Simulation summary

crystal & space group & theory & net magnetic moment [μB/atom] & experiment \\
\hline
tetragonal La₂Co₂O₅ & I4̄2m, tetragonal & r2SCAN meta-GGA & 0.00 & - \\
monoclinic Na₂PbTiO₄ & Cm, monoclinic & r2SCAN meta-GGA & 0.00 & - \\
orthorhombic NaNi₂O₄ & Imma, orthorhombic & r2SCAN+U & 0.14 & - \\
α″-Fe₈N & - & r2SCAN meta-GGA & 2.34 & saturation moment per atom = 2.58 μB (α'', body-centred tetragonal, per Fe atom) \\
trigonal Cr₂Mo₂Si₂N₇ & P3̄m1, trigonal & r2SCAN meta-GGA & 0.00 & - \\
groutite (MnO(OH)) & - & r2SCAN meta-GGA & 0.00 & - \\
tetragonal ZnBe₂N₂ & P4₂/nmc, tetragonal & r2SCANh & 0.00 & - \\
chalcopyrite AgAlSe₂ & - & r2SCAN meta-GGA & 0.00 & - \\
tetragonal CsAu & P4₂/nmc, tetragonal & r2SCAN meta-GGA & 0.00 & - \\
tetragonal ScTi₂AlGe & I4/mmm, tetragonal & GGA-PBE & 0.00 & - \\
trigonal Rb₂BaHfGe₂O₈ & P3̄m1, trigonal & r2SCAN meta-GGA & 0.00 & - \\
trigonal CsBa₂InPa₂O₉ & P3m1, trigonal & r2SCAN meta-GGA & 0.00 & - \\